half-monolayer (2×1) phase of O in triply coordinated sites on Mo(110), surface Mo atom (bonded to O and 10 Mo, and to O of the adsorbate; 1.1 Å below the adsorbate-free surface's top heavy atom) beside intact adsorbed iPrOH, coverage 0.89 per nm² by r2SCAN ΔSCF on r2SCAN+rVV10 geometries → EB(Mo 3d5/2) (EF = 0, calibrated to one experimental line) 228.19 eV, Mo 3d5/2 CLS relative to the substrate component 0.30 eV, initial-state term of ΔEB(Mo 3d5/2) relative to the substrate line 0.43 eV, Mo 3d5/2 XPS shift due to final-state effects, measured from the substrate's own peak -0.13 eV